Computed values

- EuBi2O4Cl [P4/mmm, No. 123], at 600 kelvin: r2SCAN third-order force as a percentage of the second-order force for classical thermal displacements 21, percent of heat-carrying phonon scattering due to four-phonon processes 15, percentage of κ_lat carried by phonon coherences 9
- perovskite calcium ruthenium trioxide, at 300 kelvin: r2SCAN third-order force as a percentage of the second-order force for classical thermal displacements 17, percent of heat-carrying phonon scattering due to four-phonon processes 8, percentage of κ_lat carried by phonon coherences 5
- LaCr3(BO3)4 (lanthanum chromium borate) [R32, No. 155], at 300 kelvin: r2SCAN+U third-order force as a percentage of the second-order force for classical thermal displacements 13, percent of heat-carrying phonon scattering due to four-phonon processes 14, percentage of κ_lat carried by phonon coherences 5
- Na3AsS3 [P213], at 300 K: r2SCAN third-order force as a percentage of the second-order force for classical thermal displacements 25, percent of heat-carrying phonon scattering due to four-phonon processes 13, percentage of κ_lat carried by phonon coherences 38